Relaxed structures from a DFT study of the ligand transfer O* + SOBr2 → O-SOBr* + Br*, which hands Br to a top Mo atom (originally bonded to 6 O) on bare α-MoO3(010)

They can include metastable forms and reference structures, such as a clean host or a free molecule. Learned potentials proposed many of the starting structures, and made any amorphous part.

A slab (Br2Mo18O55S), relaxed in r2SCAN+rVV10 with the first 27 atoms held:
76
Lattice="11.0355 0 0 0 11.7096 0 0 0 22.5" pbc="T T F"
O 2.753 3.767 6
O 6.432 3.767 6
O 10.111 3.767 6
O 2.753 7.671 6
O 6.432 7.671 6
O 10.111 7.671 6
O 2.753 11.574 6
O 6.432 11.574 6
O 10.111 11.574 6
Mo 2.754 3.602 7.657
Mo 6.432 3.602 7.657
Mo 10.111 3.602 7.657
Mo 2.754 7.505 7.657
Mo 6.432 7.505 7.657
Mo 10.111 7.505 7.657
Mo 2.754 11.409 7.657
Mo 6.432 11.409 7.657
Mo 10.111 11.409 7.657
O 2.754 1.868 7.876
O 6.432 1.868 7.876
O 10.111 1.868 7.876
O 2.754 5.771 7.876
O 6.432 5.771 7.876
O 10.111 5.771 7.876
O 2.754 9.674 7.876
O 6.432 9.674 7.876
O 10.111 9.674 7.876
O 0.914 3.897 8.178
O 4.593 3.898 8.173
O 8.272 3.896 8.181
O 0.916 7.8 8.185
O 4.591 7.804 8.191
O 8.271 7.798 8.176
O 0.917 11.697 8.185
O 4.59 11.693 8.183
O 8.271 11.702 8.177
O 2.75 3.886 10.035
O 6.436 3.887 10.04
O 10.11 3.889 10.043
O 6.435 7.791 10.027
O 10.109 7.793 10.036
O 6.435 11.699 10.031
O 10.106 11.696 10.028
O 2.753 7.8 10.055
O 2.755 11.694 10.089
O 4.59 2.023 10.246
O 0.915 2.014 10.289
O 8.273 2.016 10.314
O 0.915 5.914 10.304
O 4.592 5.905 10.278
O 8.272 5.919 10.308
O 0.905 9.822 10.342
O 8.27 9.821 10.301
O 4.609 9.824 10.388
Mo 4.592 4.177 10.548
Mo 0.906 0.284 10.571
Mo 4.6 0.3 10.568
Mo 8.271 0.281 10.556
Mo 0.915 4.181 10.557
Mo 8.272 4.185 10.561
Mo 0.911 8.085 10.568
Mo 4.597 8.08 10.562
Mo 8.27 8.088 10.556
O 8.271 0.123 12.216
O 0.824 0.179 12.231
O 4.675 0.256 12.23
O 0.921 4.031 12.217
O 4.588 4.032 12.209
O 8.271 4.04 12.221
O 4.629 7.833 12.209
O 0.875 7.903 12.224
O 8.264 7.946 12.217
O 2.853 9.956 12.957
S 3.113 10.014 14.381
Br 5.355 9.886 14.714
Br 2.766 0.433 15.069

A slab (Br2Mo18O55S), relaxed in r2SCAN+rVV10 with the first 27 atoms held:
76
Lattice="11.0355 0 0 0 11.7096 0 0 0 22.5" pbc="T T F"
O 2.753 3.767 6
O 6.432 3.767 6
O 10.111 3.767 6
O 2.753 7.671 6
O 6.432 7.671 6
O 10.111 7.671 6
O 2.753 11.574 6
O 6.432 11.574 6
O 10.111 11.574 6
Mo 2.754 3.602 7.657
Mo 6.432 3.602 7.657
Mo 10.111 3.602 7.657
Mo 2.754 7.505 7.657
Mo 6.432 7.505 7.657
Mo 10.111 7.505 7.657
Mo 2.754 11.409 7.657
Mo 6.432 11.409 7.657
Mo 10.111 11.409 7.657
O 2.754 1.868 7.876
O 6.432 1.868 7.876
O 10.111 1.868 7.876
O 2.754 5.771 7.876
O 6.432 5.771 7.876
O 10.111 5.771 7.876
O 2.754 9.674 7.876
O 6.432 9.674 7.876
O 10.111 9.674 7.876
O 0.914 3.897 8.178
O 4.593 3.897 8.176
O 8.272 3.896 8.18
O 0.918 7.802 8.19
O 4.589 7.801 8.188
O 8.272 7.799 8.171
O 0.918 11.697 8.191
O 4.589 11.695 8.184
O 8.272 11.702 8.175
O 2.752 3.888 10.035
O 6.433 3.886 10.043
O 10.11 3.889 10.042
O 6.438 7.793 10.019
O 10.106 7.79 10.019
O 6.437 11.699 10.034
O 10.108 11.7 10.024
O 2.752 7.8 10.088
O 2.751 11.692 10.104
O 0.916 2.017 10.283
O 4.587 2.015 10.273
O 8.273 2.018 10.31
O 0.913 5.915 10.297
O 4.593 5.911 10.299
O 8.27 5.917 10.302
O 8.274 9.823 10.3
O 0.895 9.819 10.352
O 4.609 9.825 10.363
Mo 8.272 8.089 10.549
Mo 0.905 0.29 10.568
Mo 4.603 0.289 10.583
Mo 8.273 0.283 10.555
Mo 0.915 4.183 10.554
Mo 4.592 4.179 10.555
Mo 8.271 4.185 10.561
Mo 0.905 8.082 10.568
Mo 4.605 8.085 10.574
O 8.282 0.128 12.214
O 0.812 0.194 12.232
O 4.698 0.221 12.242
O 0.92 4.034 12.214
O 4.586 4.029 12.215
O 8.272 4.043 12.221
O 0.822 7.887 12.225
O 4.693 7.877 12.223
O 8.275 7.94 12.209
O 2.808 9.912 12.805
S 2.107 9.914 14.073
Br 2.96 8.232 15.318
Br 2.852 11.691 15.256

A slab (Br2Mo18O55S), relaxed in r2SCAN+rVV10 with the first 27 atoms held:
76
Lattice="11.0355 0 0 0 11.7096 0 0 0 22.5" pbc="T T F"
O 2.753 3.767 6
O 6.432 3.767 6
O 10.111 3.767 6
O 2.753 7.671 6
O 6.432 7.671 6
O 10.111 7.671 6
O 2.753 11.574 6
O 6.432 11.574 6
O 10.111 11.574 6
Mo 2.754 3.602 7.657
Mo 6.432 3.602 7.657
Mo 10.111 3.602 7.657
Mo 2.754 7.505 7.657
Mo 6.432 7.505 7.657
Mo 10.111 7.505 7.657
Mo 2.754 11.409 7.657
Mo 6.432 11.409 7.657
Mo 10.111 11.409 7.657
O 2.754 1.868 7.876
O 6.432 1.868 7.876
O 10.111 1.868 7.876
O 2.754 5.771 7.876
O 6.432 5.771 7.876
O 10.111 5.771 7.876
O 2.754 9.674 7.876
O 6.432 9.674 7.876
O 10.111 9.674 7.876
O 0.901 11.697 8.125
O 4.594 0 8.163
O 0.915 3.893 8.213
O 4.597 3.898 8.172
O 8.277 3.892 8.187
O 0.913 7.797 8.192
O 4.592 7.792 8.181
O 8.273 7.791 8.184
O 8.276 11.705 8.206
O 6.397 11.702 9.944
O 10.141 3.843 10.044
O 2.753 3.914 10.012
O 2.735 7.825 10.034
O 10.121 7.818 10.044
O 2.744 11.708 10.002
O 6.447 3.912 10.062
O 6.438 7.767 10.054
O 10.114 11.683 10.16
O 1.059 1.865 10.328
O 8.262 2.005 10.336
O 4.59 2.058 10.299
O 4.582 5.919 10.308
O 8.323 5.903 10.315
O 4.61 9.806 10.27
O 8.264 9.812 10.29
O 0.884 9.9 10.296
O 0.902 5.957 10.392
Mo 4.513 0.306 10.492
Mo 8.17 0.265 10.548
Mo 0.931 4.223 10.524
Mo 0.911 8.156 10.544
Mo 4.599 4.18 10.569
Mo 8.29 4.168 10.572
Mo 4.59 8.088 10.556
Mo 8.268 8.082 10.56
Mo 0.811 0.255 10.855
O 4.6 0.098 12.146
O 7.97 0.063 12.189
O 0.961 3.961 12.171
O 8.295 4.034 12.232
O 4.574 4.05 12.228
O 8.274 7.947 12.22
O 0.938 8.039 12.206
O 4.565 7.971 12.22
O 1.921 11.213 12.284
Br 10.688 1.129 12.828
S 2.214 10.868 13.823
O 1.003 10.452 14.48
Br 2.75 1.297 14.571

A slab (Br2Mo18O55S), relaxed in r2SCAN+rVV10 with the first 27 atoms held:
76
Lattice="11.0355 0 0 0 11.7096 0 0 0 22.5" pbc="T T F"
O 2.753 3.767 6
O 6.432 3.767 6
O 10.111 3.767 6
O 2.753 7.671 6
O 6.432 7.671 6
O 10.111 7.671 6
O 2.753 11.574 6
O 6.432 11.574 6
O 10.111 11.574 6
Mo 2.754 3.602 7.657
Mo 6.432 3.602 7.657
Mo 10.111 3.602 7.657
Mo 2.754 7.505 7.657
Mo 6.432 7.505 7.657
Mo 10.111 7.505 7.657
Mo 2.754 11.409 7.657
Mo 6.432 11.409 7.657
Mo 10.111 11.409 7.657
O 2.754 1.868 7.876
O 6.432 1.868 7.876
O 10.111 1.868 7.876
O 2.754 5.771 7.876
O 6.432 5.771 7.876
O 10.111 5.771 7.876
O 2.754 9.674 7.876
O 6.432 9.674 7.876
O 10.111 9.674 7.876
O 4.576 11.695 8.127
O 0.922 3.891 8.188
O 4.593 3.892 8.204
O 8.277 3.9 8.168
O 0.916 7.793 8.184
O 4.592 7.8 8.188
O 8.273 7.797 8.18
O 0.918 11.701 8.218
O 8.27 11.701 8.165
O 6.437 3.917 9.994
O 2.758 7.812 10.031
O 6.427 7.831 10.015
O 6.405 11.695 10.041
O 10.063 11.703 9.985
O 2.787 3.838 10.052
O 10.128 3.901 10.056
O 10.12 7.78 10.053
O 2.765 11.697 10.205
O 4.758 1.875 10.317
O 0.905 1.997 10.339
O 8.259 2.047 10.265
O 0.961 5.899 10.314
O 8.27 5.915 10.304
O 4.583 5.955 10.334
O 0.915 9.823 10.303
O 8.29 9.824 10.33
O 4.548 9.895 10.293
Mo 8.171 0.307 10.534
Mo 4.617 4.228 10.511
Mo 4.595 8.152 10.518
Mo 0.798 0.261 10.572
Mo 0.935 4.165 10.572
Mo 8.281 4.178 10.554
Mo 0.917 8.086 10.557
Mo 8.271 8.092 10.565
Mo 4.483 0.27 10.866
O 0.637 0.082 12.22
O 8.211 0.195 12.198
O 0.932 4.031 12.232
O 4.679 4.015 12.165
O 8.247 4.028 12.213
O 0.93 7.94 12.217
O 8.253 7.925 12.22
O 4.643 7.977 12.173
O 5.47 11.136 12.311
Br 3.368 1.307 12.826
S 5.568 11.04 13.932
O 6.656 10.135 14.182
Br 3.629 9.884 14.436

A slab (Br2Mo18O55S), relaxed in r2SCAN+rVV10 with the first 27 atoms held:
76
Lattice="11.0355 0 0 0 11.7096 0 0 0 22.5" pbc="T T F"
O 2.753 3.767 6
O 6.432 3.767 6
O 10.111 3.767 6
O 2.753 7.671 6
O 6.432 7.671 6
O 10.111 7.671 6
O 2.753 11.574 6
O 6.432 11.574 6
O 10.111 11.574 6
Mo 2.754 3.602 7.657
Mo 6.432 3.602 7.657
Mo 10.111 3.602 7.657
Mo 2.754 7.505 7.657
Mo 6.432 7.505 7.657
Mo 10.111 7.505 7.657
Mo 2.754 11.409 7.657
Mo 6.432 11.409 7.657
Mo 10.111 11.409 7.657
O 2.754 1.868 7.876
O 6.432 1.868 7.876
O 10.111 1.868 7.876
O 2.754 5.771 7.876
O 6.432 5.771 7.876
O 10.111 5.771 7.876
O 2.754 9.674 7.876
O 6.432 9.674 7.876
O 10.111 9.674 7.876
O 4.579 11.697 8.123
O 8.272 0 8.163
O 0.92 3.892 8.188
O 4.593 3.893 8.213
O 8.275 3.898 8.173
O 0.916 7.791 8.186
O 4.591 7.797 8.193
O 8.271 7.791 8.182
O 0.919 11.705 8.207
O 10.075 11.703 9.944
O 2.785 3.843 10.045
O 6.43 3.914 10.014
O 2.764 7.819 10.048
O 6.413 7.826 10.036
O 6.422 11.707 10.004
O 10.126 3.913 10.063
O 10.116 7.765 10.055
O 2.757 11.682 10.163
O 4.738 1.862 10.332
O 0.906 2.006 10.335
O 8.268 2.058 10.299
O 0.967 5.903 10.316
O 8.259 5.918 10.309
O 0.905 9.812 10.292
O 8.289 9.806 10.27
O 4.563 9.902 10.297
O 4.58 5.959 10.394
Mo 0.813 0.266 10.548
Mo 8.191 0.306 10.492
Mo 4.609 4.225 10.526
Mo 4.589 8.157 10.547
Mo 0.933 4.168 10.573
Mo 8.277 4.179 10.57
Mo 0.909 8.082 10.562
Mo 8.268 8.088 10.557
Mo 4.489 0.253 10.86
O 8.28 0.098 12.147
O 0.614 0.065 12.189
O 0.938 4.033 12.233
O 4.639 3.962 12.174
O 8.253 4.049 12.229
O 0.914 7.948 12.223
O 4.617 8.041 12.209
O 8.244 7.971 12.221
O 5.6 11.212 12.288
Br 3.331 1.127 12.831
S 5.898 10.876 13.829
O 4.69 10.462 14.491
Br 6.431 1.312 14.561

A slab (Br2Mo18O55S), relaxed in r2SCAN+rVV10 with the first 27 atoms held:
76
Lattice="11.0355 0 0 0 11.7096 0 0 0 22.5" pbc="T T F"
O 2.753 3.767 6
O 6.432 3.767 6
O 10.111 3.767 6
O 2.753 7.671 6
O 6.432 7.671 6
O 10.111 7.671 6
O 2.753 11.574 6
O 6.432 11.574 6
O 10.111 11.574 6
Mo 2.754 3.602 7.657
Mo 6.432 3.602 7.657
Mo 10.111 3.602 7.657
Mo 2.754 7.505 7.657
Mo 6.432 7.505 7.657
Mo 10.111 7.505 7.657
Mo 2.754 11.409 7.657
Mo 6.432 11.409 7.657
Mo 10.111 11.409 7.657
O 2.754 1.868 7.876
O 6.432 1.868 7.876
O 10.111 1.868 7.876
O 2.754 5.771 7.876
O 6.432 5.771 7.876
O 10.111 5.771 7.876
O 2.754 9.674 7.876
O 6.432 9.674 7.876
O 10.111 9.674 7.876
O 8.256 0.003 8.139
O 0.929 11.672 8.051
O 0.917 3.897 8.203
O 4.585 3.9 8.185
O 8.268 3.91 8.16
O 4.573 7.78 8.177
O 8.291 7.78 8.164
O 4.592 11.706 8.21
O 0.922 7.827 8.312
O 6.468 11.674 9.934
O 10.118 3.942 10.027
O 6.437 7.748 9.996
O 10.051 11.684 9.991
O 2.734 3.835 10.066
O 6.408 3.948 10.059
O 2.739 7.81 10.111
O 10.146 7.808 10.059
O 2.805 11.663 10.162
O 8.259 2.111 10.277
O 0.944 5.928 10.35
O 4.521 5.915 10.309
O 8.285 5.91 10.297
O 4.615 9.783 10.314
O 8.242 9.761 10.287
O 0.746 1.986 10.419
O 4.641 2.021 10.357
Mo 0.921 8.105 10.441
Mo 8.381 0.333 10.476
O 0.975 9.79 10.533
Mo 4.742 0.279 10.565
Mo 0.903 4.196 10.566
Mo 4.579 4.174 10.582
Mo 8.271 4.155 10.579
Mo 4.645 8.058 10.573
Mo 8.262 8.051 10.565
Mo 1.454 0.652 11.271
O 8.274 0.121 12.135
O 4.894 0.056 12.21
O 0.873 4.034 12.227
O 4.586 4.062 12.245
O 8.293 4.059 12.241
O 4.803 7.908 12.222
O 8.27 7.928 12.229
O 0.862 7.765 12.294
O 2.424 1.452 12.36
Br 0.041 11.373 12.988
O 2.608 9.314 13.146
S 1.618 8.375 13.615
Br 2.659 6.419 14.133
